Calculated properties

Within ωB97M-V//r2SCAN+rVV10, the reaction O-H* + Ru(C6H6)(chd) → O-Ru(C6H6)(chd·H)* (Ru(C6H6)(chd) = (benzene)(1,3-cyclohexadiene)ruthenium) at a full inhibitor layer of (dimethylamino)trimethylsilane (bound by SiMe3(NMe2) + H* → SiC3H9* + C2H7N; 0.7 per nm²) on methylated amorphous SiO2 (a model of SiOCH), with 2.8 Si-CH3 and 1.4 OH per nm² (1.45 nm² cell) (remark: not checked against measurements; one patch of a glass that a learned potential made; the slab may have a lower form) is found to have a transition-state energy (relative to the separated reactants) of 1.17 eV, an activation barrier (from the adsorbed state) of 1.90 eV, a shift of the transition-state energy by the inhibitor (inhibited less uninhibited surface, each at its best site) of 1.05 eV and a reaction energy (from the separated reactants to the adsorbed products) of -0.24 eV.
The reaction N-H* + MoCl5 → N-MoCl4* + HCl at a full inhibitor layer of benzoic acid (bound by PhCOOH + NH2* → C7H5O2* + NH3; 4.3 per nm²) on amorphous Si3N4, surface groups: 4.3 NH2/nm² + 4.3 NH/nm² (1.16 nm² cell) was studied in optB88-vdW//r2SCAN+rVV10 (remark: not checked against measurements; a higher saddle may lie on the way; an unconfirmed saddle; its edge-sharing tetrahedra may be unusually reactive; one patch of a glass that a learned potential made; the slab has a lower form), where its transition-state energy (relative to the separated reactants) equals 1.79 eV, its activation barrier (from the adsorbed state) equals 2.62 eV and its shift of the transition-state energy by the inhibitor (inhibited less uninhibited surface, each at its best site) equals 2.81 eV.
The reaction Si-CH3 + H2O → Si-OH + CH4 of one molecule with one Si-CH3 bond in organosilicate glass (SiCOH) with two methyl groups to three Si (modelled as Si27C18O45H54) (at one 1.84 Å bond picked as typical, with the attacked Si bonded to 3 O and 1 C, and the leaving C to 3 H and 1 Si at angles of 109°, 110° and 113° to the bond) was studied in rev-vdW-DF2 on r2SCAN+rVV10 geometries (remark: barely checked against measurements; the glass is a bond-switching model; probably about 0.2 eV too low, to judge by coupled cluster on molecules), where its transition-state energy (relative to the free gas and the empty glass) equals 1.74 eV and its activation barrier (from the molecule's lowest state beside the bond) equals 2.04 eV.
Within HSE06-D3(BJ)//r2SCAN+rVV10, the reaction Hf(NMe2)4 → HfC8H24N4(H)* (in which the surface's O-H bond parts, with what it took from the surface in brackets; Hf(NMe2)4 = tetrakis(dimethylamido)hafnium) at a full inhibitor layer of trimethoxy(propyl)silane (bound by Si(nPr)(OMe)3 + H* → SiC5H13O2* + CH4O; 2.5 per nm²), less one molecule per cell, on a-HfO2 (6.7 OH/nm²) (1.19 nm² cell) (remark: not checked against measurements; one patch of a glass that a learned potential made) is found to have a transition-state energy (relative to the separated reactants) of -0.47 eV, an activation barrier (from the adsorbed state) of 0.55 eV, a shift of the transition-state energy by the inhibitor (inhibited less uninhibited surface, each at its best site) of 2.00 eV and a reaction energy (from the separated reactants to the adsorbed products) of -0.91 eV.
Within optB88-vdW//r2SCAN+rVV10, the reaction HfCp(NMe2)3 → C11H22HfN3* + H* (by C-H scission; HfCp(NMe2)3 = (cyclopentadienyl)tris(dimethylamido)hafnium) at a full inhibitor layer of 1-octanethiol (bound by OctSH → C8H17S* + ½ H2; 6.1 per nm²) on bare copper(111) (1.48 nm² cell) (remark: not checked against measurements; a structure isn't fully relaxed; a surface atom is drawn up, over an unknown barrier; from a constrained structure, not a true saddle; its electronic state is in doubt) is found to have a transition-state energy (relative to the separated reactants) of 3.75 eV, an activation barrier (from the adsorbed state) of 4.47 eV and a shift of the transition-state energy by the inhibitor (inhibited less uninhibited surface, each at its best site) of 4.29 eV.
Within optB88-vdW//r2SCAN+rVV10, the reaction Hf(OtBu)4 → C16H35HfO4* + H* (by C-H scission; Hf(OtBu)4 = tetrakis(tert-butoxo)hafnium) at a full inhibitor layer of butanethiol (bound by BuSH → C4H9* + S* + ½ H2; 2.7 per nm²), less one molecule per cell, on bare tungsten(110) (1.48 nm² cell) (remark: not checked against measurements) is found to have a transition-state energy (relative to the separated reactants) of -0.62 eV, an activation barrier (from the adsorbed state) of 0.93 eV, a shift of the transition-state energy by the inhibitor (inhibited less uninhibited surface, each at its best site) of 1.73 eV and a reaction energy (from the separated reactants to the adsorbed products) of -1.58 eV.
Within r2SCAN+rVV10, the reaction O-H* + MoCl5 → O-MoCl4* + HCl at a full inhibitor layer of (dimethylamino)trimethylsilane (bound by SiMe3(NMe2) + H* → SiC3H9* + C2H7N; 2.7 per nm²), less one molecule per cell, on a-Al2O3 (7.2 OH/nm²) (1.11 nm² cell) (remark: not checked against measurements; one patch of a glass that a learned potential made; the slab has a lower form) is found to have a transition-state energy (relative to the separated reactants) of -1.29 eV, an activation barrier (from the adsorbed state) of 0.15 eV, a shift of the transition-state energy by the inhibitor (inhibited less uninhibited surface, each at its best site) of 0.02 eV, a reaction energy (from the separated reactants to the adsorbed products) of -1.89 eV and a reaction energy (from the separated reactants to the separated products) of -1.45 eV.
The reaction MoCl5 → MoCl4* + Cl* at a full inhibitor layer of ethanol (bound by EtOH → C2H5O* + ½ H2; 6.7 per nm²) on bare TiN(100) (1.78 nm² cell) was studied in optB88-vdW//r2SCAN+rVV10 (remark: not checked against measurements; an unconfirmed saddle), where its transition-state energy (relative to the separated reactants) equals -0.40 eV and its shift of the transition-state energy by the inhibitor (inhibited less uninhibited surface, each at its best site) equals 4.67 eV.
Within PBE0-D3(BJ) on r2SCAN+rVV10 geometries, the reaction B-O + HCl → B-Cl + H-O of one molecule with one B-O bond in BPSG (Si28B6P4O75 model, Si:B:P = 14:3:2) (at one 1.38 Å bond picked as typical, with the attacked B bonded to 3 O, and the leaving O to 1 B and 1 P at an angle of 142° to the bond) (remark: barely checked against measurements; the glass is a bond-switching model; probably about 0.2 eV too low, to judge by coupled cluster on molecules) is found to have a transition-state energy (relative to the free gas and the empty glass) of 1.57 eV and an activation barrier (from the molecule's lowest state beside the bond) of 1.72 eV.
Within optB88-vdW//r2SCAN+rVV10, the reaction Mo(CO)6 → Mo(CO)5* + CO* at a full inhibitor layer of hexanethiol (bound by HexSH → C6H13* + S* + ½ H2; 2.6 per nm²) on bare molybdenum(110) (1.54 nm² cell) (remark: not checked against measurements; other bonds change too; the inhibitors move aside, over an unknown barrier; the top may be a constrained point on the way into the layer) is found to have a transition-state energy (relative to the separated reactants) of 0.15 eV and a shift of the transition-state energy by the inhibitor (inhibited less uninhibited surface, each at its best site) of 4.47 eV.
The reaction Si-O + H2O → Si-OH + H-O of one molecule with one Si-O bond in a-Si2N2O (mean over 3 typical bonds) was studied in PBE0-D3(BJ) on r2SCAN+rVV10 geometries (remark: barely checked against measurements; a learned potential made the glass; probably about 0.2 eV too low, to judge by coupled cluster on molecules; at some sites the attacked bond doesn't fully break), where its transition-state energy (relative to the free gas and the empty glass) equals 2.29 eV.
The reaction Hf(NMe2)4 → C8H23HfN4* + H* (by C-H scission; Hf(NMe2)4 = tetrakis(dimethylamido)hafnium) at a full inhibitor layer of butanethiol (bound by BuSH → C4H9S* + ½ H2; 5.7 per nm²) on bare ruthenium(0001) (1.57 nm² cell) was studied in optB88-vdW//r2SCAN+rVV10 (remark: not checked against measurements; a surface atom is drawn up, over an unknown barrier; from a constrained structure, not a true saddle), where its transition-state energy (relative to the separated reactants) equals 4.19 eV, its activation barrier (from the adsorbed state) equals 4.95 eV and its shift of the transition-state energy by the inhibitor (inhibited less uninhibited surface, each at its best site) equals 6.92 eV.
Within rev-vdW-DF2//r2SCAN+rVV10, the reaction O-H* + MoO2Cl2 → O-MoO2Cl* + HCl at a full inhibitor layer of bis(dimethylamino)dimethylsilane (bound by SiMe2(NMe2)2 + H* → SiC4H12N* + C2H7N; 3.1 per nm²) on a-Ta2O5 (4.7 OH/nm²) (1.27 nm² cell) (remark: not checked against measurements; an unconfirmed saddle; one patch of a glass that a learned potential made; the slab has a lower form) is found to have a transition-state energy (relative to the separated reactants) of 0.80 eV, an activation barrier (from the adsorbed state) of 1.52 eV and a shift of the transition-state energy by the inhibitor (inhibited less uninhibited surface, each at its best site) of 1.94 eV.